First-principles data

| Compound | Space group | System | Theory | Largest Sb–ligand distance in the first coordination shell [angstrom] | avg. transverse strain ε$_T$ [%] |
|---|---|---|---|---|---|
| BaSb$_2$ | P2$_1$/m, #11 | uniaxially strained by +2.4% along [001] | PBEsol | 2.930 | -0.695 |